DFT results

Q: What does WC give for FeAl5 (#189) (spin polarisation off) (remark: doubtful: it includes the strain energy of another functional's geometry)?
A: The ΔE relative to the FM-initialized calculation is -0.01 meV per Fe atom.